We ran r²SCAN+rVV10 on a neutral S vacancy (VS) (site 1 of 3) in ordered PtS0.75Te1.25 in P3m1, No. 156 (pure-element reservoirs, 36-atom supercell) and found that its formation enthalpy is 1.75 eV.
We ran N12 on substitutional As on the S site (AsS) in Y2S2Se in Immm, No. 71 (sublattice concentration 1/14) (remark: doubtful: it includes the strain energy of another functional's geometry) and found that its energy of substitution is 3.26 eV.
When CuMnBiSe3 in P2_1/m, No. 11 is calculated with DFT (r2SCAN) (remark: not the ground state; doubtful: the gap is so narrow that the bands may be inverted), the effective mass of electrons is 0.39 m_e.
When a neutral Al vacancy (VAl) in Sr3AlO4H in I4/mcm, No. 140 (pure-element reservoirs, 36-atom supercell) is calculated with DFT (PBEsol), the formation enthalpy is 11.79 eV.
When the Hf4NiAl(101) surface in P4/mcc, No. 124 (film thickness 6.1 Å) is calculated with DFT (r2SCAN), the D(E) averaged from about 0.2 eV below to about 0.2 eV above E_F is 1.066 states/eV per atom.
When a neutral In vacancy (VIn) (site 2 of 5) in Ag3In5Sn in Cm, No. 8 (cell size N_atoms = 27) is calculated with r²SCAN+SOC, the D(E) averaged from about 0.4 eV below to about 0.4 eV above E_F is 0.398 states/eV per atom.
We ran r²SCAN+SOC on the LaPdAuSn2(100) surface in P4/nmm, No. 129 (film thickness 9.2 Å) and found that its WF is 4.13 eV.
When the Hf3TaNb2C6(010) surface in C2/m, No. 12 (film thickness 4.8 Å) is calculated with hybrid DFT (HSE06), the WF is 3.80 eV.
We ran PET-OMat-S (machine-learned potential) on substitutional Se on the Mo site (SeMo) in molybdenum diphosphide in Cmc2_1, No. 36 (sublattice concentration 1/12) and found that its energy of substitution is 4.12 eV.
When the (010) surface of MgMnF4 in C2/c (10.8 Å film) is calculated with DFT (PBEsol), the valence band maximum below the vacuum level is 5.55 eV.
When YPt4GaAl2 in R-3m, No. 166 is calculated with DFT (r2SCAN), the D(E) averaged from about 0.4 eV below to about 0.4 eV above E_F is 0.233 states/eV per atom.
When a neutral Se vacancy (site 6 of 6) in Mg3CdZn2Se6 in Cm (36-atom cell, from the pure elements) is calculated with hybrid DFT (HSE06) (remark: doubtful: it includes the strain energy of another functional's geometry), the formation enthalpy is 4.13 eV.